Calculated properties

PBEsol (partly with r2SCAN force constants) + T-matrix and Boltzmann transport predicts that Sb on Ga's site in ZnInGaO4 (R3m) (ordered model, neutral, 1e20 defects/cm³) (remark: the same calculation in r2SCAN missed its lab check; the real, disordered material conducts heat much less well) has a mean phonon-defect scattering rate (0.5 THz) of 0.11 ns⁻¹ and a mean phonon-defect scattering rate (1 THz) of 4.2 ns⁻¹.
PBEsol (partly with r2SCAN force constants) + T-matrix and Boltzmann transport predicts that a magnesium dopant on a carbon site in zincblende silicon carbide (neutral, off-site Mg, vacancy–interstitial-like, defect concentration 1×10²⁰ cm⁻³) (remark: the same calculation in r2SCAN missed its lab check; from a small supercell, whose images affect the defect strongly) has a mean phonon-defect scattering rate (2 THz) of 1.7 ns⁻¹, a mean phonon-defect scattering rate (3 THz) of 18 ns⁻¹, a mean phonon-defect scattering rate (4 THz) of 270 ns⁻¹, a mean phonon-defect scattering rate (6 THz) of 130 ns⁻¹, a mean phonon-defect scattering rate (8 THz) of 210 ns⁻¹ and a mean phonon-defect scattering rate (12 THz) of 230 ns⁻¹.